Simulation summary

monoclinic Ni3Sb4 (C2/m), 2.5 GPa; MVS; calculated energy gap: 0.00 eV
rhombohedral CaS2C2O6F6 (R-3); HSE06+D3(BJ); calculated energy gap: 8.51 eV
rhombohedral Cd3Hg5Se4Te4 (R3m); PBEsol; calculated energy gap: 0.00 eV
monoclinic CoFe4Ni3 (C2); HSE06; calculated energy gap: 0.00 eV
Fe5Hg (Cmmm); HISS; calculated energy gap: 0.00 eV
Ta3ReS6Se2 (Imm2), +3% biaxial strain in the (010) plane, other dimensions held; HSE06+D3(BJ); calculated energy gap: 0.00 eV
tetragonal Mg2GdAg (I4/mmm), 4.5 GPa; HSE06; calculated energy gap: 0.00 eV
cubic Rb3NbTe4 (I-43m); DSH; calculated energy gap: 2.50 eV
orthorhombic Li5PS4Cl2 (Amm2), [010] axis strained uniaxially by -1.5%; LDA; calculated energy gap: 2.48 eV
orthorhombic AgMnTiTe4 (Imma); HISS; calculated energy gap: 0.00 eV
rhombohedral Pd4In3 (R-3), +2.25% axial strain along [1-100] at fixed cross-section; r2SCAN; calculated energy gap: 0.00 eV
orthorhombic CS2 (Cmce); QSGW; calculated energy gap: 6.50 eV
trigonal Ga3BN2P2 (P3m1); r2SCAN; calculated energy gap: 0.00 eV
monoclinic GeO2 (C2/m), [001] axis strained uniaxially by +0.5%; DD-RSH-CAM+SOC; calculated energy gap: 9.43 eV; vs measured: unstrained GeO2 (rutile, P42/mnm): band gap = 4.68 eV
hexagonal LaCu2Ga (P6_3/mmc); HSE06; calculated energy gap: 0.00 eV
orthorhombic MgScNO (Pbcm); DD-r2SCANH; calculated energy gap: 3.33 eV
monoclinic Li3GaH6 (C2/m); MS1; calculated energy gap: 1.53 eV
monoclinic La2Mo2Al2C (C2/m); r2SCAN; calculated energy gap: 0.00 eV
tetragonal SrHfO3 (I4/mcm); MS0; calculated energy gap: 4.51 eV; vs measured: SrHfO3 (cubic perovskite, Pm-3m): band gap = 6.1 eV
tetragonal CuAlOTe (P4/nmm); BEEF-vdW; calculated energy gap: 0.00 eV
LaYSn2Sb2O12 (P31m), +2.25% biaxial strain in the (0001) plane, other dimensions held; PBEsol; calculated energy gap: 1.74 eV
TaMo2 (Fd-3m), on the lattice of TaV2; LDA; calculated energy gap: 0.00 eV
trigonal Sr2NiPtO6 (P-3m1); mBEEF; calculated energy gap: 1.32 eV
rhombohedral ScIn3S6 (R-3); LDA; calculated energy gap: 0.98 eV
tetragonal Ti2MoPd (P4/mmm); HSE06; calculated energy gap: 0.00 eV
elpasolite Cs2KGaF6; r2SCAN; calculated energy gap: 7.31 eV
FeCoF6 (R-3); HISS; calculated energy gap: 5.01 eV
rhombohedral Hf6NO (R-3); LAK; calculated energy gap: 0.00 eV
trigonal Ti3Br2Cl4 (P3m1), using the Zr3Br2Cl4 cell parameters; BEEF-vdW; calculated energy gap: 0.24 eV
cubic Dy6Al2O (Fm-3m); HSE06; calculated energy gap: 0.00 eV
orthorhombic MoRh2Co (Cmcm); AM05; calculated energy gap: 0.00 eV
MgLi2SiSe4 (I-42m); HSE06; calculated energy gap: 3.36 eV